First-principles data

Compound, Symmetry, System, Functional, Remark, Result
Nb2AlC MAX phase, P63/mmc, +3.6% shear strain between [1-100] and [11-20], LAK, -, electronic DOS in a window of about ±0.2 eV centered on the Fermi energy 0.351 states/eV per atom
Bi2O2Te, I4/mmm, -, TPSS, -, electronic DOS in a window of about ±0.2 eV centered on the Fermi energy 0.059 states/eV per atom
hexagonal URuGa, "P-62m, hexagonal", "+2.25% [0001] uniaxial strain, lateral dimensions fixed", PBEsol, -, "electronic DOS in a window of about ±0.2 eV centered on the Fermi energy 1.818 states/eV per atom; spin polarization ratio near the Fermi energy 53.18 %; largest local magnetic moment (spin contribution) 1.372 μB; energy relative to the unstrained structure 6.648 meV atom⁻¹; σ (uniaxial, tension positive) 5.318 GPa"
NbMnNiAl, F-43m, -, OFR2, -, electronic DOS in a window of about ±0.2 eV centered on the Fermi energy 0.799 states/eV per atom; mean Fermi velocity ⟨vF⟩ 2.792 10⁵ m/s
monoclinic HfTa2CrC4, "C2/m, monoclinic", -, SOGGA, -, electronic DOS in a window of about ±0.2 eV centered on the Fermi energy 0.284 states/eV per atom; spin polarization ratio near the Fermi energy -5.77 %; largest local magnetic moment (spin contribution) 2.129 μB
trigonal Sc3C2, "P-3m1, trigonal", -, WC, -, electronic DOS in a window of about ±0.2 eV centered on the Fermi energy 0.455 states/eV per atom
Ba2TiTaO6, Fm-3m, -, r2SCAN, -, electronic DOS in a window of about ±0.2 eV centered on the Fermi energy 0.227 states/eV per atom
tetragonal AgCuSeO4, "I-4, tetragonal", lattice parameters set to AgCuSO4 values, r2SCAN, -, electronic DOS in a window of about ±0.2 eV centered on the Fermi energy 0.228 states/eV per atom
TiCu3Al, Cmcm, -, SG4, -, electronic DOS in a window of about ±0.2 eV centered on the Fermi energy 0.441 states/eV per atom
tetragonal MgLa2, "I4/mmm, tetragonal", 3 GPa, HSE06, -, electronic DOS in a window of about ±0.2 eV centered on the Fermi energy 0.783 states/eV per atom; mean Fermi velocity ⟨vF⟩ 5.341 10⁵ m/s
YTiPt2, P4/mmm, -, LDA (VWN), -, electronic DOS in a window of about ±0.2 eV centered on the Fermi energy 0.797 states/eV per atom; mean Fermi velocity ⟨vF⟩ 3.750 10⁵ m/s
cubic AlYAu2, "Fm-3m, cubic", -, HSE06, -, electronic DOS in a window of about ±0.2 eV centered on the Fermi energy 0.339 states/eV per atom; mean Fermi velocity ⟨vF⟩ 9.719 10⁵ m/s
body-centered cubic elemental tantalum, -, -, PBEsol, -, electronic DOS in a window of about ±0.2 eV centered on the Fermi energy 1.331 states/eV per atom; mean Fermi velocity ⟨vF⟩ 6.061 10⁵ m/s
MnFe4Al3, P4/mmm, -2% uniaxial strain along [001], HSE06, -, "electronic DOS in a window of about ±0.2 eV centered on the Fermi energy 0.280 states/eV per atom; spin polarization ratio near the Fermi energy -27.64 %; largest local magnetic moment (spin contribution) 4.057 μB; energy relative to the unstrained structure 17.12 meV atom⁻¹; σ (uniaxial, tension positive) 7.687 GPa"
Al, Fm-3m, +1.12% shear strain between [001] and [110], r²SCAN+D4, -, electronic DOS in a window of about ±0.2 eV centered on the Fermi energy 0.346 states/eV per atom; mean Fermi velocity ⟨vF⟩ 15.38 10⁵ m/s; energy relative to the unstrained structure 0.263 meV atom⁻¹; τ_shear 0.554 GPa
Ba2Mn2O5, P4/mmm, -, r²SCAN-L, not the ground state, electronic DOS in a window of about ±0.2 eV centered on the Fermi energy 0.245 states/eV per atom; spin polarization ratio near the Fermi energy 71.97 %; largest local magnetic moment (spin contribution) 3.532 μB